crystal, space group, method, remark, energy relative to the composition-weighted average of CsCuCdS2 and KCuCdS2 in their Cmme forms [meV/atom]
CsKCu2Cd2S4, Cmm2, PET-OMAD-S (machine-learned potential), doubtful: the cell and its end members may not have kept one structure, 5.108